Computed values

PBE+U run on Rb4Mn2O5 (C2/c) finished: magnetic moment = 0.73 Bohr magnetons per atom
SCAN+rVV10 run on monoclinic ScVTa2O8 (P2, #3), biaxially strained by -3% in the (001) plane finished: magnetic moment = 0.17 Bohr magnetons per atom
LDA run on cubic nickel (Pm-3n, #223) finished: magnetic moment = 0.54 Bohr magnetons per atom [observed: Ni (fcc, Fm-3m): saturation moment per atom = 0.606 μB (0 K)]
HSE06 run on monoclinic ferrous pyrophosphate (C2/m, #12), [010] axis strained uniaxially by +0.5% finished: magnetic moment = 0.73 Bohr magnetons per atom
HSE06 run on Fe3Pt12Al (P4/mmm) (remark: not the ground state) finished: magnetic moment = 1.03 Bohr magnetons per atom
PBEsol+SOC run on tetragonal Pd9Ni2Au (P4/mmm, #123) finished: magnetic moment = 0.28 Bohr magnetons per atom
HSEsol run on monoclinic NiAlCl6 (C2/m, #12), biaxially strained by +4.5% in the (100) plane finished: magnetic moment = 0.12 Bohr magnetons per atom
r²SCAN run on orthorhombic NiGaF5 (Immm, #71), same cell size and shape as ZnGaF5 finished: magnetic moment = 0.29 Bohr magnetons per atom
PBEsol+U run on trigonal BaMnOsO6 (P312, #149), biaxially strained by -3% in the (0001) plane finished: magnetic moment = 0.56 Bohr magnetons per atom
PBEsol run on tetragonal V5Te4 (I4/m, #87), under 3 GPa finished: magnetic moment = 0.03 Bohr magnetons per atom
r²SCAN run on rhombohedral Pt2PdNi4 (R3m, #160), ferromagnetic configuration finished: magnetic moment = 0.58 Bohr magnetons per atom
HSE06 run on cubic RhPtNiGa (F-43m, #216), biaxially strained by +0.75% in the (110) plane finished: magnetic moment = 0.34 Bohr magnetons per atom
PBEsol run on L12 TiCo3, +2.4% strain along the [111] axis, no transverse cell relaxation (remark: doubtful) finished: magnetic moment = 0.69 Bohr magnetons per atom
PBEsol run on monoclinic FeCo2Ge4 (C2/m, #12), biaxially strained by +0.8% in the (001) plane finished: magnetic moment = 0.10 Bohr magnetons per atom
r²SCAN run on MnFe4Pt2Ni (P2/m), P2/m order finished: magnetic moment = 2.16 Bohr magnetons per atom
PBEsol run on trigonal Fe3Co2Ni5 (P3m1, #156) finished: magnetic moment = 1.33 Bohr magnetons per atom
PBEsol run on monoclinic RbCrS2 (C2/c, #15) finished: magnetic moment = 0.00 Bohr magnetons per atom
revTPSS run on cubic HfMnRhCo (F-43m, #216) finished: magnetic moment = 1.25 Bohr magnetons per atom
HSE06 run on monoclinic CuV3O8 (C2/m, #12), biaxially strained by -1% in the (010) plane (remark: doubtful: the result may have an error that comes from the set-up or the analysis) finished: magnetic moment = 0.00 Bohr magnetons per atom
r2SCAN-L run on tetragonal Ru3Co2 (I4/mmm, #139), [001] axis strained uniaxially by +2.4% (remark: doubtful) finished: magnetic moment = 0.60 Bohr magnetons per atom
PBEsol run on tetragonal NaMnBi (P4/nmm, #129) finished: magnetic moment = 0.00 Bohr magnetons per atom
r²SCAN run on orthorhombic Pt3Au3NiSn (Amm2, #38), same cell size and shape as Pd3Pt3NiSn finished: magnetic moment = 0.09 Bohr magnetons per atom
WC run on 2H-cuprous chromite, parallel spin alignment finished: magnetic moment = 0.75 Bohr magnetons per atom
rev-vdW-DF2 run on HfVS3Te (P3m1), +3% biaxial strain in the (0001) plane finished: magnetic moment = 0.19 Bohr magnetons per atom